DFT results

PBEsol run on VTaO4 (Cmmm), (100) surface, 9.8 Å film finished: net spin moment = 0.29 Bohr magnetons per atom
optB86b-vdW run on CoCu (P-6m2), (11-20) surface, 3.7 Å film finished: net spin moment = 0.88 Bohr magnetons per atom
r2SCAN+rVV10 run on Fe2Co2PdPtNi2 (R3m) finished: net spin moment = 1.45 Bohr magnetons per atom
PBEsol run on rhombohedral Y₃TiO₆ (R3) finished: net spin moment = 0.10 Bohr magnetons per atom